Calculated properties

crystal & system & method & remark & reaction free energy at 25 °C [kJ mol⁻¹] \\
\hline
aqueous reaction with reactants HCl and SiF(OSiH3)3 and products SiFCl(OSiH3)2 and SiH3(OH) & undissociated molecules at 1 mol/L in pure water, no explicit solvent & ωB97M-V/C-PCM//B3LYP-D4 & checked against only a few measurements & 28.6 \\
aqueous reaction with reactants H2O and SiH(OH)2(SiH3) and products Si(OH)3(SiH3) and H2 & undissociated molecules at 1 mol/L in pure water, no explicit solvent & ωB97M-V/C-PCM//B3LYP-D4 & checked against only a few measurements & -98.5 \\
aqueous reaction with reactants H2O and SiH(OSiH3)3 and products SiH3(OH) and SiH(OH)(OSiH3)2 & undissociated molecules at 1 mol/L in pure water, no explicit solvent & r2SCAN-D4/SMD//B3LYP-D4 & checked against only a few measurements & 5.9 \\
aqueous reaction with reactants H2O and Si(OH)(SiH3)3 and products Si(OH)2(SiH3)2 and SiH4 & undissociated molecules at 1 mol/L in pure water, no explicit solvent & PBE0-D3(BJ)/SMD//B3LYP-D4 & checked against only a few measurements & -76.8 \\
aqueous reaction HOOCCOOH + Zn(OH)(OGa(OH)2(H2O))(H2O)2 → Zn(OH)(OC(O)(C(O)(OH)))(H2O)2 + Ga(OH)3(H2O) & undissociated molecules at 1 mol/L in pure water, no explicit solvent & ωB97M-V/C-PCM//B3LYP-D4 & checked against only a few measurements & 27.7 \\
the aqueous reaction HF + SiHF3 → SiF4 + H2 & undissociated molecules at 1 mol/L in pure water, no explicit solvent & LC-ωPBE-D3(BJ)/SMD//B3LYP-D4 & checked against only a few measurements; the continuum hydrates HF too weakly & -90.4 \\
the aqueous reaction HCl + Ge(OH)(GeH3)3 → H2O + GeCl(GeH3)3 & undissociated molecules at 1 mol/L in pure water, no explicit solvent & PBE0-D3(BJ)/SMD//B3LYP-D4 & checked against only a few measurements & -65.1 \\
aqueous reaction H2O + SiH3(OSiH3) → SiH3(OH) + SiH3(OH) & undissociated molecules at 1 mol/L in pure water, no explicit solvent & r2SCAN-D4/SMD//B3LYP-D4 & checked against only a few measurements & 5.5 \\
the aqueous reaction H3PO4 + H6O9Si3 (SMILES O[Si]1(O)O[Si](O)(O)O[Si](O)(O)O1) → Si(OH)2(OP(O)(OH)2)(OSi(OH)2(OSi(OH)3)) & undissociated molecules at 1 mol/L in pure water, no explicit solvent & PBE0-D3(BJ)/SMD//B3LYP-D4 & checked against only a few measurements & -1.2 \\
the aqueous reaction HF + H14N6Si4 (SMILES N[Si]1(N)N[SiH2]N[SiH2]N[SiH2]N1) → SiF(NH2)2(NHSiH2NHSiH2NHSiH2NH2) & undissociated molecules at 1 mol/L in pure water, no explicit solvent & LC-ωPBE-D3(BJ)/SMD//B3LYP-D4 & checked against only a few measurements; the continuum hydrates HF too weakly & -52.8 \\
aqueous reaction with reactants H2O and SiH(GeH3)(SiH3)2 and products Si(OH)(GeH3)(SiH3)2 and H2 & undissociated molecules at 1 mol/L in pure water, no explicit solvent & LC-ωPBE-D3(BJ)/SMD//B3LYP-D4 & checked against only a few measurements & -31.5 \\
the aqueous reaction H2O + GaCl2(SbH2)(H2O) → GaCl2(OH)(H2O) + SbH3 & undissociated molecules at 1 mol/L in pure water, no explicit solvent & PBE0-D3(BJ)/SMD//B3LYP-D4 & checked against only a few measurements & 20.4 \\
aqueous-phase process Si(NH2)3(NHBH2) + H3PO4 → BH2(NH2) + Si(NH2)3(OP(O)(OH)2) & undissociated molecules at 1 mol/L in pure water, no explicit solvent & LC-ωPBE-D3(BJ)/SMD//B3LYP-D4 & checked against only a few measurements & -98.4 \\
the aqueous reaction H2O2 + [Si(OH)3(SiH2BH3)]⁻ → H2O + [Si(OH)3(OSiH2BH3)]⁻ & undissociated molecules at 1 mol/L in pure water, no explicit solvent & DLPNO-CCSD(T)/CBS//B3LYP-D4 plus ωB97M-V/SMD solvation & checked against only a few measurements & -555.6 \\
aqueous reaction with reactants HF and Ge(OH)3(OGeH3) and products GeH3(OH) and GeF(OH)3 & undissociated molecules at 1 mol/L in pure water, no explicit solvent & LC-ωPBE-D3(BJ)/SMD//B3LYP-D4 & checked against only a few measurements; the continuum hydrates HF too weakly & -22.1 \\
aqueous reaction with reactants HF and In(OH)2(NH2)(H2O) and products NH3 and InF(OH)2(H2O) & undissociated molecules at 1 mol/L in pure water, no explicit solvent & DLPNO-CCSD(T)/CBS//B3LYP-D4 plus ωB97M-V/SMD solvation & checked against only a few measurements; the continuum hydrates HF too weakly & -4.7 \\